Simulation summary

gaseous RhCp(CO)(N2), name: carbonyl(cyclopentadienyl)(dinitrogen)rhodium by r2SCAN-D4//ωB97X-D3(BJ) (remark: not checked against measurements) → vertical IE 7.25 eV, IP_ad 7.13 eV, adiabatic electron affinity (AEA) with the anion as a loose complex of fragments 0.41 eV, anion vertical detachment energy (anion consists of loosely bound fragments) 1.82 eV
gaseous Co(acac)3, name: tris(acetylacetonato)cobalt by B2GP-PLYP-D3(BJ)//ωB97X-D3(BJ) (remark: not checked against measurements) → vertical IE 8.00 eV, EA_vert 0.65 eV, AEA 2.49 eV, vertical detachment energy of the anion 3.78 eV
gaseous RhCl(CO), name: carbonylchlororhodium by ωB97M-V//ωB97X-D3(BJ) (remark: not checked against measurements; a ground state's spin is unsure) → vertical IE 9.68 eV, IP_ad 9.11 eV, EA_vert 2.55 eV, AEA 2.71 eV
gaseous SeO2(OH)2, name: dihydroxodioxoselenium by PBE0-D3(BJ)//ωB97X-D3(BJ) (remark: not checked against measurements) → vertical IE 11.85 eV, IP_ad 11.15 eV, EA_vert 0.21 eV, AEA 1.81 eV, vertical detachment energy of the anion 3.78 eV
gaseous BCl2(NHMe), name: dichloro(methylamino)borane by r2SCAN-D4//ωB97X-D3(BJ) (remark: this method's mean absolute error is over its lab check's limit) → vertical IE 9.77 eV
gaseous C6H5F, name: fluorobenzene by r2SCAN-D4//ωB97X-D3(BJ) (remark: this method's mean absolute error is over its lab check's limit) → vertical IE 9.15 eV
gaseous Ru(CO)3(tBu-dad), name: tricarbonyl(1,4-di-tert-butyl-1,4-diazabutadiene)ruthenium by B2GP-PLYP-D3(BJ)//ωB97X-D3(BJ) (remark: not checked against measurements; spin-contaminated) → vertical IE 6.12 eV, IP_ad 5.98 eV, EA_vert 1.06 eV, AEA 1.57 eV
gaseous PdMe2, name: dimethylpalladium by CCSD(T)//ωB97X-D3(BJ) (remark: not checked against measurements) → vertical IE 8.39 eV, IP_ad 8.29 eV, AEA 0.68 eV, vertical detachment energy of the anion 2.64 eV